DFT results

Sr₂Au₃AlGe₄ (P4̄m2, tetragonal)
functional: r²SCAN
electronic density of states near the Fermi level (within about 0.2 eV): 0.286 states/eV per atom

ordered Ta₀.₅Nb₀.₅RuCu₂ (Pmm2, orthorhombic), uniaxially strained by +2% along [001]
functional: GGA-PBEsol
electronic density of states near the Fermi level (within about 0.2 eV): 0.687 states/eV per atom
E_strained − E_unstrained: 2.045 meV per atom
tension-positive uniaxial stress: 2.478 GPa